Simulation summary

Crystal; Symmetry; System; observed; Functional; Remark; Result
NbZrC₂; R3̄m; -; -; DFT (LDA); -; "average DOS within approximately ±0.2 eV of the Fermi level 0.315 states/eV per atom; mean Fermi velocity ⟨vF⟩ 6.312 10⁵ m/s"
InGa2AlP4; Cm; +1% biaxial strain in the (010) plane; -; GFN1-xTB (tight binding); -; cell volume per atom 23.2 Å3/atom
In4PAs3; I-42m; -; -; GFN1-xTB (tight binding); -; "Voigt–Reuss–Hill shear modulus 16.26 GPa; aggregate Young's modulus Y (VRH) 44.47 GPa; stiffness matrix element C11 70.64 GPa; stiffness matrix element C12 48.84 GPa; stiffness matrix element C13 48.90 GPa; stiffness matrix element C33 70.29 GPa"
Pb₆SSe₅; C2/m; at 4 GPa; -; PBE+SOC; doubtful: the gap is so narrow that the bands may be crossed or inverted; calculated minimum direct band gap 0.132 eV
indium monotelluride (InTe); -; sheet, +1% biaxial strain in its plane; -; PET-OMAD-S (machine-learned potential); without LO-TO splitting; highest-frequency Γ mode without LO–TO splitting 197 cm⁻¹
InLi₂Tm; Fm3̄m; -; -; DFT (PBEsol); -; "crystallographic density Dx 6.096 g/cm^3; mean distance to the closest neighbouring atom 2.975 Å; unit cell dimension a 6.870 Å; ⟨d⟩ from the Li site to its 8 NNs 2.975 Å"
lutetium oxyselenide (Lu₂O₂Se); P3̄m1; -; -; DFT (PBEsol); doubtful; ⟨d⟩ from the Lu site to its 4 NNs 2.218 Å
ScBN₂; P3m1; on the lattice of AlBN2; -; DFT (PBEsol); -; harmonic mean of the directional hole effective masses 0.968 mₑ
Hf₄CN₃; Cmmm; on the lattice of Ti4CN3; -; DFT (r2SCAN); -; average DOS within approximately ±0.2 eV of the Fermi level 0.202 states/eV per atom
Ga₃In₂YSc₃P₉; P31m; -; -; MACE-MPA-0 (machine-learned potential); -; E_f -0.58 eV atom⁻¹
ordered Si₀.₂₅Ge₀.₇₅O₂; C2; -; -; DFT (PBE); -; harmonic mean of the directional hole effective masses 2.645 mₑ
LiFe6Ge3Si; R3m; -3.6% uniaxial strain along [0001]; -; DFT (PBE); -; cell volume per atom 12.4 Å3/atom
ZnSiO3; R32; +4.5% uniaxial strain along [11-20], other dimensions held; -; MACE-MPA-0 (machine-learned potential); -; "ΔE vs. the undeformed cell 15.92 meV/atom; uniaxial stress (tension positive) 11.63 GPa"
ordered Ga₀.₅Al₁.₅O₃; R3; +1% uniaxial strain along [0001]; -; PET-MAD-S 1.6 (machine-learned potential); -; cell volume per atom 8.9 Å3/atom
NiRu₅Ti₄; P4/mmm; -1.5% biaxial strain in the (110) plane; -; DFT (PBEsol); -; net spin moment 0.12 μB per atom
ordered ZnSe₀.₅Te₀.₅; P4̄m2; -; ZnSe0.5Te0.5 (alloy, F-43m): band gap 2.12 eV; PBE0; -; calculated minimum direct band gap 2.644 eV